Simulation summary

Calculations on Br6KRbZr [P-31c, #163] with r2SCAN+rVV10 yield an electron mass (in the ab plane) of 16 m_e and an electron mass (along c) of 13 m_e.
With r2SCAN, we obtain for La2Pt3 [Cmce, #64] a reflectance (450 nm) of 47 %, a reflectance (550 nm) of 47 %, a reflectance (633 nm) of 45 % and a reflectance (650 nm) of 45 %.